Calculated properties

compound & symmetry & system & theory & remark & effective mass of electrons [m_0] \\
\hline
Ca2Sr2SiGe & P-4m2 & - & AK13 & doubtful & 0.86 \\
ordered Rb₀.₅Li₀.₅AgSe & C2/m & - & HISS+SOC & - & 0.52 \\
In₂PbCl₂Br₂ & C2/m & -2.4% isotropic strain within the (001) plane & DFT-LDA & - & 0.54 \\
BaTeF₆ & C2 & - & DFT (PBEsol) & doubtful & 3.95 \\
ZrPt₂Se₆ & C2/m & -1.2% isotropic strain within the (001) plane & rev-vdW-DF2 & doubtful: the gap is so narrow that the bands may be inverted & 0.44 \\
AlSiTe₃ & C2/m & - & AK13 & - & 0.65 \\
arsenic & R3̄m & - & r²SCAN+D3(BJ) & - & 0.40 \\
C₂₄H₁₅F₆O₈BiS₈ & P1̄ & - & r²SCAN+D3(BJ) & doubtful & 2.48 \\
CsBe2I5 & C2 & - & SCAN & - & 0.48 \\
Ba₂CaSe₂F₂ & P4̄m2 & - & GLLB-SC & - & 0.99 \\
Fr2HfF6 & P-3m1 & - & SG4 & - & 0.42 \\
CaB4O7 & Cmcm & +2.4% biaxial strain in the (001) plane & DFT (PBEsol) & - & 0.69 \\
Cs2InH5 & P4/mmm & - & vdW-DF3-opt1 & - & 0.40 \\
BaMgNH & P63mc & - & r2SCAN meta-GGA & - & 2.15 \\
KAuC2N2 & R-3m & - & WC & - & 0.81 \\
LaPtSbO₆ & P312 & - & mTASK & - & 1.50 \\
C₈H₆I₄ & P1̄ & - & EV93 & doubtful & 5.94 \\
CsZnInCl₆ & P312 & - & optPBE-vdW & - & 0.72 \\
C₂₂H₁₈O₂ & P1̄ & under 2 GPa pressure & PBEsol+D3(BJ) & doubtful & 5.00 \\
CsCl-type CsBr & Pm-3m & -0.8% biaxial strain in the (110) plane & EV93 & - & 0.35 \\
ordered In₀.₅Ga₀.₅S₀.₇₅Se₀.₂₅ & R3m & - & r²SCAN+D3(BJ) & - & 0.18 \\
MgAu₂F₈ & I422 & - & DFT-LDA & doubtful & 1.48 \\
C₈H₁₂N₄ & P1̄ & under uniaxial strain of +1.2% in the [001] direction & r²SCAN+D3(BJ) & - & 3.85 \\
MgBeZn₄S₆ & Cm & under uniaxial strain of +1% in the [100] direction & HSE06 hybrid DFT & - & 0.24 \\
KLaZr2O6 & Amm2 & - & SCAN & - & 0.72 \\
carbon ditelluride & Pa3̄ & - & HSE06 hybrid DFT & doubtful: the result may have an error that comes from the set-up or the analysis & 1.76 \\
AlGaSe2 & Cm & - & HSE06+D3 & doubtful & 0.45 \\
Ga₅Al₂Sb₇ & I4̄m2 & under uniaxial strain of -1.2% in the [001] direction & DFT (PBEsol) & - & 0.03 \\
C₄H₈N₃O₄As & P1 & - & DFT-LDA & doubtful & 5.27 \\
AlAsSiS & P3m1 & +0.5% isotropic strain within the (0001) plane & LAK & - & 0.57 \\
SrHfTeO₆ & P312 & - & DFT (PBEsol) & - & 0.52 \\
BaB₂O₃F₂ & P31m & - & rev-vdW-DF2 & doubtful & 0.51 \\